crystal	system	method	Ti–N(ammine) Wiberg bond order	lowest Ti–OH Wiberg bond index	largest Wiberg index between titanium and any coordinated OH⁻
[Ti(NH3)(OH)4](aq)	trigonal bipyramid, spin singlet	ωB97M-V/SMD//B3LYP-D4 with no outer waters	0.30	0.83	0.94